Simulation summary

Ag at the Σ7 (111) twist grain boundary in fcc Cu, substitutional (Cu replaced), solute loading 2.58 atoms per nm² / LAK + Landauer transport (remark: the same calculation in r2SCAN missed its lab check on pure metals' clean boundaries; the solute changed the boundary's structure; may not be converged) / change in specific resistance relative to the clean grain boundary: 0.016 fΩ m² / specific resistance (resistance × area): 0.121 fΩ m² / 1 − T̄ (T̄ = mean electron transmission probability): 11.9 % / Landauer conductance per unit cross-sectional area: 0.9830 ×10¹⁵ S/m²
Cl substituting for Co at the Σ3 (112)[1-10] symmetric tilt grain boundary in fluorite CoSi2, solute coverage 0.96 atoms/nm² / r2SCAN + Landauer transport (remark: this method missed its lab check on pure metals' clean boundaries; may not be converged) / change in specific resistance relative to the clean grain boundary: 0.34 fΩ m² / specific resistance (resistance × area): 2.04 fΩ m² / 1 − T̄ (T̄ = mean electron transmission probability): 62.4 % / Landauer conductance per unit cross-sectional area: 0.3052 ×10¹⁵ S/m²
magnesium at the Σ5 [001](210) symmetrical tilt grain boundary in fcc rhodium, substitutional (Rh replaced), solute loading 3.1 atoms per nm² / PBEsol + Landauer transport (remark: the same calculation in r2SCAN missed its lab check on pure metals' clean boundaries; may not be converged) / change in specific resistance relative to the clean grain boundary: 0.15 fΩ m² / specific resistance (resistance × area): 0.467 fΩ m² / 1 − T̄ (T̄ = mean electron transmission probability): 52.3 % / Landauer conductance per unit cross-sectional area: 1.118 ×10¹⁵ S/m²
Mg guest atoms at the symmetric (10-12)[1-210] tilt boundary of hcp Ru, substitutional (Ru replaced), solute loading 2.92 atoms per nm² / r2SCAN + Landauer transport (remark: this method missed its lab check on pure metals' clean boundaries; may not be converged) / change in specific resistance relative to the clean grain boundary: 0.075 fΩ m² / specific resistance (resistance × area): 0.620 fΩ m² / 1 − T̄ (T̄ = mean electron transmission probability): 51.9 % / Landauer conductance per unit cross-sectional area: 0.8374 ×10¹⁵ S/m²